Crystal  Space group  Case  Functional  Remark  Result
3C-silicon carbide  -  Fe in an interstitial position (Feᵢ), charge state 0, 2 unpaired spins  DFT-PBEsol  from a small supercell, whose images affect the defect strongly; the force constants are rough  Fe–C stretching force constant for the nearest C atom 15.6 eV/Å²; Fe–C stretching force constant for the 2nd to 4th nearest C atoms 9.7 eV/Å²; harmonic iron–silicon stretch constant for the 3 closest silicon atoms 7.2 eV/Å²; Fe–Si stretching force constant for the 4th to 6th nearest Si atoms 4.1 eV/Å²
second transition state in the aqueous cleavage of the In-O bond of In(OH)2(H2O)-OSi(OH)3 (a cluster model of a silicate of In) by F⁻  -  3 further explicit waters, etchant at 1 mol/L, a path on which the metal first binds the new group; at this point: 2 H transfers  B3LYP-D4/C-PCM  -  length of the In–O bond to the leaving group 2.244 Å; imaginary frequency magnitude 242 cm-1
Si(111) with one H on each top Si atom  -  etch step Br2(g) → Br (on a further H) + Br (on a further Si), with the surface's Si-Si and Si-H parted, which frees HBr (the first reaction of Br2 near the Si-Si back bond of (*Si)2SiBr2; once the site has reacted with 1 HBr), 1.15 nm² supercell  transition-state theory on RPBE//r²SCAN+rVV10  r2SCAN+rVV10 missed its lab check on barriers; another bond may react more easily  log10 of the rate per vacant site in s⁻¹ for barrier crossing from the gas phase, 1 Torr and 25 °C -14.7; log10 of the rate per vacant site in s⁻¹ for barrier crossing from the gas phase, 1 Torr and 250 °C -7.6; log10 of the rate per vacant site in s⁻¹ for barrier crossing from the gas phase, 1 Torr and 600 °C -3.7
ZnS (zinc sulfide)  F-43m  1/2⟨110⟩{001} edge dislocation, 1/2⟨110⟩(001) slip system, line along ⟨110⟩, most stable core structure found, dipole array with a core–core distance of 19 Å  DFT (r2SCAN)  not checked against measurements; the crystal between the cell's cores is strongly sheared  average dislocation energy per unit length for the sulfur and zinc cores, core and elastic terms included 1.174 eV/Å; coefficient of ln(R/rc) in the elastic energy per unit length 0.406 eV/Å; mean dislocation formation volume per unit length for the S and Zn cores 3.4 Å³/Å
In-Ga-O in the amorphous phase (In:Ga at. ratio 1:1)  -  In atom (bonded to 6 O; 3.51 Å from the defect) at interstitial H (charge -1; as a hydroxyl; nearest metals Ga at 2.5 Å, In at 2.6 Å, In at 2.8 Å, In at 2.9 Å and In at 3.0 Å)  DFT (r2SCAN)  such values missed their lab check, which had only other elements; a learned potential made the glass; metals trap two of the electrons, and in HSE06 such forms are almost never as stable as charge +1; includes a lasting rearrangement of the glass  nuclear quadrupole interaction constant C_Q(¹¹⁵In) 160 MHz; η (EFG) 0.59
gaseous IrO(OH)2  -  name: dihydroxooxoiridium  ωB97M-V//ωB97X-D3(BJ)  not checked against measurements; a ground state's spin is unsure  AEA 1.85 eV; negative-ion vertical detachment energy 2.94 eV
reaction Ru(cyclo[C(CHCH3)CHCHCHCH])* → Ru* + cyclo[C(CHCH3)CHCHCHCH]* on Al-terminated RuAl(100) precovered with 7.4 Al per nm²  -  supercell area of 1.07 nm²  rev-vdW-DF2  this method missed its lab check on clean surfaces' barriers; a lower path, on which other bonds change too, may exist; only an estimate, as no saddle converged  reaction barrier measured from the adsorbed reactant 2.09 eV
amorphous HfF4  -  reaction Hf* + 4 F* + HNMe2(g) → Hf vacancy + HfF3(NMe2)(g) + HF(g) at a top Hf atom (originally bonded to 6 F), 1.39 nm² cell  rev-vdW-DF2//r²SCAN+rVV10  r2SCAN+rVV10 missed its lab check on which materials etch; one site of one small amorphous model  ΔE_rxn per atom removed (overall reaction) 3.28 eV
free pair of neutral gallium and yttrium atoms  -  lowest-lying state found, unrestricted orbitals  scalar-relativistic r²SCAN  -  mean-square total spin ⟨S²⟩ at a distance of 2.2 Å 6.00; mean-square total spin ⟨S²⟩ at a distance of 2.4 Å 2.68
the gas-phase dissociation Li(O2CH) → Li + O2CH  -  -  r²SCAN-D4//ωB97X-D3(BJ)  not checked against measurements  ΔE_diss(0 K) 4.96 eV
C at the asymmetric 61.9° grain boundary (1 -5 5)/(-7 -1 1) (Σ17) in bcc Mo  -  lowest-energy configuration found, 5.64 solute atoms/nm²  r²SCAN + Landauer transport  this method missed its lab check on pure metals' clean boundaries; a lower structure may exist  increase in resistance-area product over the clean boundary 0.35 fΩ m²; RA product 1.30 fΩ m²; mean electron reflectance with the (1 -5 5) grain as the incident side 59.9 %; mean electron reflectance with the (-7 -1 1) grain as the incident side 62.1 %; area-normalized Landauer conductance 0.4687 ×10¹⁵ S/m²
bare W(110) versus amorphous Si₃N₄ with surface densities of 4.3 nm⁻² NH₂ and 4.3 nm⁻² NH  -  initial uptake of dichlorobis(cyclopentadienyl)hafnium after the inhibitor aniline (100 Pa; a layer with a one-molecule gap in each cell wherever it stays), partial pressure of the precursor: 10 Pa  transition-state theory on optB88-vdW//r²SCAN+rVV10 (no better than guessing on published processes)  r2SCAN+rVV10 missed its lab check on sticking probabilities; first steps on ideal surfaces, not a film's selectivity; one patch of a glass that a learned potential made; the limits are for a further step that takes 1 s or no time; the reference surface relaxed to a lower form; the slab has a lower form; this approach missed its lab check on selectivity; uptake on W(110) may be too high  lower limit of the common logarithm of the W(110)-to-Si₃N₄ uptake-rate ratio at 250 °C 2.5; lower limit of the common logarithm of the W(110)-to-Si₃N₄ uptake-rate ratio at 350 °C -0.1; upper limit of log10(R_W(110)/R_Si₃N₄) for uptake at 250 °C 5.6; upper limit of log10(R_W(110)/R_Si₃N₄) for uptake at 350 °C 5.6
amorphous In-Ga-Zn-O (In:Ga:Zn = 10:1:1)  -  O atom (bonded to 4 In; 3.82 Å from the defect) at an O vacancy holding one H (charge +1; as H on metal; the missing O was bonded to 3 In; nearest metals In at 1.9 Å, In at 2.2 Å, In at 2.8 Å, In at 3.3 Å and In at 3.6 Å)  DFT (r2SCAN)  such values missed their lab check; a learned potential made the glass  nuclear quadrupole coupling constant C_Q of ¹⁷O 4.79 MHz; η (EFG) 0.24
amorphous SiO₂ surface at a coverage of 4.1 OH per nm²  -  C atom (in C6H16NSi; bonded to 3 H and C; one of 4 alike) of reacted SiH3(NiPr2) (split into C6H16NSi (on O) and H (on Si)), coverage = 0.69/nm2  PBEsol ΔSCF on r²SCAN+rVV10 geometries  not checked against measurements; one small patch, and a learned potential made the glass; the surface is metastable, as it has a lower form; other products may be lower  C 1s core-electron binding energy shift (ΔCEBE) relative to C bound to 3 H and C in an isolated SiH₃(NiPr₂) molecule -0.26 eV
ZnTe (zinc telluride)  F-43m  He in an interstitial site at the intrinsic (111) stacking fault, charge state 0  HSE06 on r²SCAN geometries  not checked against measurements  ΔE_seg, most favourable site in the fault, negative values favouring segregation -0.098 eV
orthorhombic Hf0.5Zr0.5O2 between TiN(111) electrodes with 5.6 more O per nm²  -  Al on Ti's site (in the electrode's outer plane that the polarization points towards; nearest its centre are Al at 0.0 Å, O at 1.9 Å and O at 1.9 Å) in a stack  PBEsol on r²SCAN geometries  atoms' shifts narrowly missed their lab check; one small model of the interface; the oxide has a head-to-head domain wall  mean initial-state Ti 2p core-level shift (CLS) in binding energy due to the defect for 3 atoms at 3.0 Å from its centre (higher in value of 2 inequivalent sets there) 0.11 eV; defect-induced Ti 2p core-level binding energy shift (initial-state approximation, mean of 5 atoms at 3.1 Å from the defect centre) -0.03 eV; initial-state Hf 4f BE with the defect minus that without it, for one atom 3.2 Å from the defect center 0.10 eV